a shorted capacitor of wurtzite Zn0.67Mg0.33O (0001) between Si-ended NiSi2(111) electrodes, 8 cation planes thick, ordered alloy with zigzag chains of the rarer cation, fluorite-type NiSi2 strained to fit the film, abrupt single-domain model, planes counted from the interface that the polarization points away from; r2SCAN+rVV10 (remark: not checked against measurements); local density of states at the Fermi energy in cation plane 1: 0.012 per eV per cation; local density of states at the Fermi energy in cation plane 2: 0.0051 per eV per cation; local density of states at the Fermi energy in cation plane 3: 0.0047 per eV per cation; local density of states at the Fermi energy in cation plane 4: 0.0044 per eV per cation; local density of states at the Fermi energy in cation plane 5: 0.0044 per eV per cation; local density of states at the Fermi energy in cation plane 6: 0.0047 per eV per cation